Calculated properties

formula  symmetry  system  method  remark  result
thermal ALD of Co on Co(0001) from Co(Me-amd)2, then H2O2  -  doses: 10 Pa for 2 s then 100 Pa for 10 s, with 5 s purges, Me-amd: N,N'-dimethylacetamidinate  a mean-field microkinetic model on r2SCAN+rVV10//rev-vdW-DF2 (worse than guessing on published processes)  this model missed its lab check; the model has no sink for the precursor's carbon, so any that stays limits growth; the precursor may be bound too weakly, as this method favours another spin; saturation is unsure, as dense layers rebuild the surface; self-limited growth, with solid C favoured  net GPC (Co, 300 °C) 1.1 atoms/nm²
interstitial oxygen close to the interface between SiO2 and GaN(1-100)  -  5.4 Å into the GaN from interface 1, bonded to 4 Ga at charge +2, bonded to 1 Ga + 1 N at charge 0  TASK  one site in one model; includes a wider rearrangement of the stack; the defect moves or rebonds away from this site; the same calculation in HSE06 missed its lab check  energy of the +2/+1 transition level relative to the valence-band edge of GaN 0.90 eV; energy of the +1/0 transition level relative to the valence-band edge of GaN 0.97 eV
wurtzite AlN  P63mc  Zr on Al's site next to interstitial H, charge 0, Cs symmetry, local vibrational mode: the 2nd highest of 3  DFT-r2SCAN  -  harmonic wavenumber 1463 1/cm; harmonic frequency with the defect's H replaced by D 1058 1/cm
the reaction Rh(C2H4)2(acac)* → Rh(C2H4)(acac)* + C2H4* on Rh(100)  -  acac: acetylacetonate  RPBE//rev-vdW-DF2  DFT didn't follow the whole path  Ea from the adsorbed reactant 0.14 eV; transition-state energy referenced to the vapour-phase reactant 0.06 eV
gas-phase protolysis Ni(tmeda)Cl2 + (CH3)2NNH2 → Ni(CH3N(CH3)NH)(tmeda)Cl + HCl  -  tmeda: tetramethylethylenediamine  ωB97X-D3(BJ)  -  length of the reacting Ni–Cl bond in the first reactant 2.21 Å; MBO of the reacting Ni–Cl bond in reactant 1 0.83; atomic charge of Ni in the first reactant from Hirshfeld population analysis 0.28 e; length of the reacting H–N bond in the second reactant 1.01 Å; Mayer bond order of the second reactant's reacting hydrogen–nitrogen bond 0.99
reaction Ni(tmeda)Cl2* → NiCl2* + tmeda* on Al/Ni-terminated NiAl(110) precovered with 6.1 Cl per nm²  -  1.64 nm² cell, tmeda: tetramethylethylenediamine  harmonic transition-state theory on RPBE//rev-vdW-DF2  the barrier may be too high, as the path starts above the reactants' lowest state; the search may have missed a lower arrangement of the layer; the path may rise further; any barrier to entering the layer is left out; only an estimate, as no saddle converged; may be too fast, as any rise to the separated fragments isn't counted; may be bound too weakly, as this method favours another spin  log10 of the unblocked reaction probability per gas-surface encounter at 300 °C (no blocking by the layer) -18.2
the aqueous cleavage of the Zn-O bond of Zn(OH)(H2O)2-OZn(OH)(H2O)2 (a cluster model of an oxide of In, Ga, Zn or Sn, such as IGZO or ITO) by HF2⁻ with NH4⁺  -  3 further explicit waters, etchant at 1 mol/L, its parts already together, an alternative to the lowest path found, a path on which the metal first binds the new group  LC-ωPBE-D3(BJ)/SMD//B3LYP-D4  this method missed its lab check; the metal has fewer neighbors than in many solids, so may react far more easily than its film; the metal may hold too few waters; ωB97M-V's barriers on metals are below measured ones; forms with a further bridge, which can be much lower, were left out  activation free energy at 25 °C (largest rise from the reactants or any earlier minimum) 72.0 kJ/mol
rupture of the Sc–O linkage of Sc(OH)2(H2O)–OSi(OH)3 (a molecular model of scandium silicate) on reaction with HF in water  -  3 further explicit waters, etchant at 1 mol/L, an alternative to the lowest path found, a path on which the metal first binds the new group  r2SCAN-D4/SMD//B3LYP-D4  this method missed its lab check; the metal has fewer neighbors than in many solids, so may react far more easily than its film; the metal may hold too few waters; ωB97M-V's barriers on metals are below measured ones; forms with a further bridge, which can be much lower, were left out  activation free energy at 25 °C (largest rise from the reactants or any earlier minimum) 45.5 kJ/mol
bare p(2×2) buckled-dimer (100) surface of germanium modified by adding 6.3 chlorine atoms per square nanometer  -  recoil ejection of Cl from the surface, kick along the outward normal to the Cl atom, which has 1 Cl-Ge bond to the surface and is outermost, 1.28 nm² cell at 0 K  PBEsol on r2SCAN geometries  the same calculation in r2SCAN missed its lab check on differences between elements' cohesive energies  energy cost of removing a neutral chlorine atom with all atomic positions fixed 3.77 eV
MoSi2  I4/mmm  chlorine interstitial migration, on the way Cl takes a site of Si and pushes that atom out, in the fastest direction, within the (001) plane  r2SCAN+rVV10 + harmonic transition-state theory on rescaled r2SCAN geometries and vibrations  not checked against measurements; one saddle of the network is mostly a move of host atoms, with an assumed prefactor; most of the impurity would be trapped at vacancies, so a measured diffusivity would be lower  common logarithm of the diffusion constant in m² s⁻¹ at 100 °C -23.5; common logarithm of the diffusion constant in m² s⁻¹ at 400 °C -16.0; common logarithm of the diffusion constant in m² s⁻¹ at 800 °C -12.6; activation energy for diffusion from the Arrhenius slope at 400 °C 1.23 eV; common logarithm of the diffusion frequency factor D₀ in m²/s at 400 °C -6.8
oxygen interstitial defect in amorphous In-Ga-Zn oxide of metal composition In:Ga:Zn = 2:1:3  -  at a site where it rests at charge 0 as a peroxide ion, with O bonded to Zn at 2.01 Å, Ga at 2.13 Å, Zn at 2.39 Å, and O bonded to Zn at 1.98 Å, Zn at 2.09 Å, In at 2.50 Å, Fermi level at the conduction band minimum, against ½O2  HSE06 (relaxed in HSE06)  a learned potential made the glass; not checked against measurements, and a related check on crystals missed; one site in one model  formation energy of the defect in the 0 charge state 0.59 eV; formation energy of the defect in the -1 charge state 0.49 eV
amorphous In-Ga-Zn-O (In:Ga:Zn = 1:2:1)  -  Ga atom (bonded to 4 O; 1.93 Å from the defect) at an O vacancy (charge +2; the missing O was bonded to 1 In, 1 Ga and 1 Zn; nearest metals Ga at 1.9 Å, Zn at 2.1 Å, In at 3.0 Å, In at 3.1 Å and In at 3.4 Å)  LAK on r2SCAN geometries  such values missed their lab check; a learned potential made the glass; the structure isn't a minimum in HSE06; includes a lasting rearrangement of the glass  ⁷¹Ga C_Q -19.0 MHz